First-principles data

Q: What does DFT-r2SCAN give for a free-standing 1.17 nm thick (001) film of TaAs in I41md (8 atomic layers, unlike faces with the top one Ta-terminated, with 8.4 H atoms/nm² adsorbed in an ordered layer on the top face)?
A: The height of H above the film's highest atom is 1.15 Å and the shortest distance from adsorbed H to Ta is 2.07 Å.

Q: What does DFT-r2SCAN give for a free-standing 0.71 nm thick (111) film of Au in Fm-3m (3 atomic layers, with 6.8 H atoms/nm² adsorbed in an ordered layer on the top face) (remark: the adsorbed layer is unstable against desorbing as molecules)?
A: The height of H above the film's highest atom is 0.64 Å and the shortest distance from adsorbed H to Au is 1.86 Å.